DFT results

fully passivated Ge(100)-2×1 with one SH on each dimer atom along one side of the row and one H on each along the other, band of the S-H stretch of weakly hydrogen-bonded SH bonded to Ge (3 modes per cell), 1.3 nm² cell by r2SCAN+rVV10 => lowest harmonic normal-mode frequency within the band 2572 cm⁻¹, harmonic vibrational frequency of the band's highest mode 2621 cm⁻¹
bare Ir(111), ordered monolayer of the alcohol C12H26O (R-OH → RO* + ½ H2, R = dodecyl), 5.24 molecules per nm², 1 per cell by rev-vdW-DF2 (remark: this kind of calculation missed its lab check) => monolayer thickness d between the uppermost atoms of the uncoated substrate and of the molecules, neglecting H 17.0 Å
α-AlF3(01-12), five-coordinated site, reaction Al* + 3 F* + CH3COOH(g) → Al vacancy + AlF2(CH3COO)(g) + HF(g) at a top Al atom (originally bonded to 5 F), 1.92 nm² cell by r2SCAN+rVV10 (remark: this method missed its lab check on which materials etch) => overall reaction energy per removed atom 5.19 eV
amorphous In-Zn oxide (In:Zn = 2:1), O atom (neighbours Zn at 1.92 Å (which has 4 O), In at 2.05 Å (5 O), In at 2.07 Å (6 O); 3.07 Å from the defect) at interstitial H (charge -1; as H on metal; nearest metals In at 1.8 Å, In at 2.0 Å, Zn at 2.9 Å, Zn at 3.1 Å and In at 3.4 Å) by DFT-r2SCAN (remark: such values missed their lab check; a learned potential made the glass; usually not the lowest form at this charge) => ¹⁷O NMR quadrupolar coupling parameter C_Q 4.85 MHz, electric field gradient asymmetry parameter 0.58
N DB with two Si back bonds near the Si3N4/GaN interfaces on the polar faces, 2.5 Å into the amorphous Si3N4 from interface 2, the N face, (000-1), of GaN against Si3N4 by HISS (remark: one site in one model; the same calculation in HSE06 missed its lab check) => ε(+1/0) − E_VBM, GaN 2.23 eV, ε(0/-1) − E_VBM, GaN 2.35 eV
α-alumina, Ca-Zr pair (Ca(Al)–Zr(Al)), charge +1, spin 1/2, about C1 symmetry, nucleus: Al with 6 O at 1.85 to 1.98 Å, 1.87 Å from the atom with the most spin by DD-PBE0 on HSE06 geometries => integrated spin magnetization in the atom's Voronoi volume -0.005 electrons
Zn(C2H5)2(ads) → Zn(C2H5)(ads) + C2H5(ads) on Cl-covered Mo(110), initial Cl coverage 8.0 atoms nm⁻², 1.12 nm² cell by rev-vdW-DF2 (remark: the saddle has no imaginary mode on a rigid slab; the layer rearranges into a higher form than its reference, and a lower one may exist) => transition-state Zn–C bond length for the bond being broken 3.01 Å, q_Bader(ads) at the TS -0.28 e, zero-point energy contribution to the forward activation barrier 0.00 eV
Pca2₁ Hf0.5Zr0.5O2 with 6.25% Mg on cation sites, compensated by vacancies on 3.12% of O sites, (001) film at 0% biaxial strain, one quasi-random Hf15Zr15Mg2O62 cell, lowest unconstrained path found for polarization reversal in 32 formula units by r2SCAN+rVV10 => average volume per cation in the transition-state structure 33.37 Å3, calculated VBM–CBM gap (at the transition state) 4.58 eV
amorphous indium gallium oxide with an atomic In:Ga ratio of 2:1, O atom (bonded to 3 In and 1 Ga; 2.57 Å from the defect) at an O vacancy holding one H (charge -1; as H on metal; the missing O was bonded to 2 In and 1 Ga; nearest metals In at 1.6 Å, Ga at 1.8 Å, In at 2.2 Å, In at 3.5 Å and In at 3.5 Å) by DFT-r2SCAN (remark: not checked against measurements; a learned potential made the glass; it may ionize in a larger cell; metals trap two of the electrons, and in HSE06 such forms are almost never as stable as charge +1; without the cell's charged background, about 0.2 eV higher per unit of positive charge; with the core hole its sign may differ) => initial-state contribution to the O 1s binding energy shift from the average over O atoms in the defect-free film 0.40 eV, initial-state chemical shift of the O 1s XPS binding energy from the same atom's defect-free value 0.05 eV
Al3Sc (Pm-3m), L12 structure, under a constant hydrostatic pressure of 8 GPa, in shear on (111) along [11-2], other stresses relaxed, stress and strain counted from the hydrostatic state by RPBE => Cauchy shear stress τ under 19.6% shear deformation 7.80 GPa, Cauchy shear stress τ under 21% shear deformation 7.76 GPa, Cauchy shear stress τ under 21.9% shear deformation 7.63 GPa, Cauchy shear stress τ under 22.8% shear deformation 7.40 GPa, Cauchy shear stress τ under 24.5% shear deformation 6.66 GPa
4H-silicon carbide (P63mc), Cl incorporated on the C sublattice, 4H polytype, charge +1, on the C site with 4 Si at 1.88 to 1.90 Å, atom: Si with 3 C at 1.84 to 1.85 Å and 3 Si at 2.48 to 2.50 Å, 2.6 Å from the defect by r2SCAN ΔSCF (remark: such values missed their lab check; the ground state's spin is unsure; the frozen core may make Si's shifts 10 to 20% too large) => Si 2p binding energy shift with respect to the corresponding site in the pristine bulk -0.87 eV, Si 2p core-level shift with respect to the site-averaged pristine bulk value -0.89 eV, initial-state component of the silicon 2p XPS chemical shift, referenced to the same crystallographic site in the defect-free host -0.34 eV, final-state relaxation contribution to the Si 2p BE shift from the perfect-lattice value at the same site -0.53 eV
nickel (Ni) (Fm-3m), unsupported 1-nm-thick nanosheet with (111) faces, made, 5 atomic layers, 300 K, current along [1-21] by r2SCAN on rescaled PBEsol geometries (remark: not checked against measurements) => G_ball/W (ΔEF = -0.2 eV) 17.4 G₀/nm, G_ball/W (ΔEF = -0.1 eV) 18.0 G₀/nm, G_ball/W (ΔEF = +0.1 eV) 18.6 G₀/nm, G_ball/W (ΔEF = +0.2 eV) 18.8 G₀/nm
solid La2(C5H4Me)4(OiPr)2, molecular crystal, space group P21/c, 2 formula units per primitive cell, hypothetical packing copied from the Y analogue by rev-vdW-DF2 => ρ_calc 1.566 g/cc, lattice parameter (unique axis) 12.558 Å
adsorbate-free rutile SnO2(110), etch step Br2(g) → Br (on 1 O) + Br (on 1 Sn) (Br2 breaking its Br-Br bond), 1.29 nm² cell by transition-state theory on HSE06-D3(BJ)//r2SCAN+rVV10 (remark: not checked against measurements; may be too low, as electrons may enter the slab's coarsely sampled conduction band; sensitive to the slab's thickness) => log10 of the rate constant in s⁻¹ for reaction from the adsorbed state at 25 °C 7.2, log10 of the rate constant in s⁻¹ for reaction from the adsorbed state at 250 °C 9.4, log10 of the rate constant in s⁻¹ for reaction from the adsorbed state at 600 °C 10.6
the gas-phase dissociative electron attachment e⁻ + Ti(NMe2)3(SMe) → Ti(NMe2)3⁻ + SMe by r2SCAN-D4//ωB97X-D3(BJ) (remark: not checked against measurements; a ground state's spin is unsure) => 0 K thermochemical threshold energy 3.45 eV
isolated slab with 12 metal-atom layers built from bulk antipolar Pbca Hf0.5Zr0.5O2 in the (201) orientation, indexed on a 10.0 × 5.2 × 5.1 Å cell, Hf and Zr in alternate planes, bare by PBEsol on r2SCAN+rVV10 geometries (remark: not checked against measurements) => γ_surf (mean of both faces) 1.52 J m-2, relative energy ΔE referenced to monoclinic P21/c bulk 335.8 meV per cation, energy of the uncleaved crystal above the bulk monoclinic phase (space group P21/c) 40.9 meV per cation, absolute vacuum-level difference between the two surfaces 0.00 eV
amorphous indium zinc oxide with an atomic In:Zn ratio of 1:1, O atom (bonded to 2 In and 2 Zn at 2.05 to 2.19 Å), defect-free, quenched sample 7 by HSE06 on r2SCAN geometries (remark: such values missed their lab check; a learned potential made the glass) => ¹⁷O NMR quadrupolar coupling parameter C_Q -1.20 MHz
amorphous gallium zinc oxide with an atomic Ga:Zn ratio of 1:5, mean spectrum of 8 random O atoms, defect-free, quenched sample 5, 1 eV broadening, energy scale calibrated to ZnO's measured peak by r2SCAN with a full core hole (remark: such values missed their lab check; a learned potential made the glass) => O K-edge absorption threshold (taken at a cross-section of 0.25 Mb) 532.28 eV, intensity-weighted mean energy of the O K-edge absorption (528–548 eV) 538.65 eV, E_peak (O K-edge XAS, peak 1 of 2) 535.3 eV, photon energy of O K-edge absorption peak 2 of 2 537.5 eV
α-cristobalite SiO2(101) with 4.9 single silanols per nm², Al atom (in CH6AlN2; bonded to N and C, and to 2 O of the surface) of the adsorbed product of the step O-AlMe2* + N2H4 → O-AlMe(NHNH2)* + CH4 (earlier: AlMe3 monomer binds at O-H and loses Me as CH4), coverage 0.61 per nm² by r2SCAN ΔSCF on r2SCAN+rVV10 geometries (remark: not checked against measurements; the product may have lower forms) => Al 2p3/2 chemical shift referenced to Al bonded to 3 C in trimethylaluminum (TMA) vapor 0.26 eV, initial-state Al 2p3/2 binding energy shift vs. Al bonded to 3 C in gas-phase AlMe3 0.91 eV, final-state (screening) contribution to the Al 2p3/2 core-level shift relative to Al bonded to 3 C in gaseous AlMe3 -0.65 eV
Al2O3 film on (0001)-oriented 4H-SiC, Al atom (bonded to 2 O at 1.77 to 1.78 Å and 1 C at 1.97 Å; 1.9 Å from the defect's centre; 1.1 Å into the amorphous Al2O3 from the interface at the C face (000-1) of 4H-SiC) at an O vacancy (charge 0; 1.8 Å into the amorphous Al2O3 from the interface at the C face (000-1) of 4H-SiC) in a stack by r2SCAN ΔSCF on HSE06 geometries (remark: atoms' shifts narrowly missed their lab check; one small model of the interface; the frozen core made Al's shifts 12% off in test molecules) => XPS binding-energy shift of Al 2p from the same atom's defect-free value -0.38 eV
bare tetragonal SrTiO3(001), SrO-ended, ordered monolayer of the carboxylic acid C5H10O2 (R-COOH → RCOO* + H*, R = butyl, H* on a surface anion) by rev-vdW-DF2 (remark: this kind of calculation missed its lab check) => surface density that minimises the energy per molecule, of the two values 3.3 and 4.95 3.30 molecules/nm²
product complex (PC) for AlH(CH3)2 + H2O2 → AlH(CH3)(OOH) + CH4 (protolysis, gas phase), singlet by r2SCAN-D4//ωB97X-D3(BJ) (remark: not checked against measurements) => ΔH_298 with respect to the isolated reactants -169.3 kJ/mol
atomic I adsorbed on Co/Si-terminated CoSi(100) precovered with 20.5 Co per nm², 1.17 nm² cell by RPBE//rev-vdW-DF2 (remark: the same calculation in rev-vdW-DF2 missed its lab check on clean surfaces) => adsorption energy E_ads (negative = bound) -2.57 eV, E_ads − E_ads(clean surface), positive if weaker -0.38 eV
Si–Si hydrolysis of SiH(SiH3)F-SiH3 (silicon cluster model, aqueous, H3PO4-assisted), 3 further explicit waters, etchant at 1 mol/L, associative path by r2SCAN-D4/SMD//B3LYP-D4 (remark: this method missed its lab check; the change with temperature is unreliable) => log10 of the pseudo-first-order Eyring rate constant per bond in s⁻¹ at 80 °C and 1 mol/L etchant -3.4, log10 of the pseudo-first-order Eyring rate constant per bond in s⁻¹ at 160 °C and 1 mol/L etchant -2.2